| formula | space group | case | theory | d(N–O) for the 2 closest O neighboring N or its starting site [Å] | nitrogen–oxygen separation for the 3rd to 4th closest O atoms in the combined coordination environment of N and its starting site [Å] |
|---|---|---|---|---|---|
| bixbyite indium oxide | Ia-3 | nitrogen interstitial defect, in the q = +3 charge state | hybrid DFT (HSE06) | 1.26 | 2.55 |